formula & space group & method & maximum longitudinal piezoelectric stress coefficient [C/m²] & longitudinal d_max [pC/N] & maximum shear piezoelectric coefficient d [pC/N] & unsigned hydrostatic piezo coefficient dh [pC/N] & maximum g33 over all directions [mV m/N] & largest squared electromechanical coupling coefficient for thickness vibration [%] \\
\hline
AuSiP & R3m & DFT (r2SCAN) & 0.17 & 1.2 & 2.0 & 0.3 & 10.5 & 0.1 \\